First-principles data

Compound  Space group  Method  Mean atomic volume [A^3/atom]
cubic ScHF  F-43m  SevenNet-0 (machine-learned potential)  11.5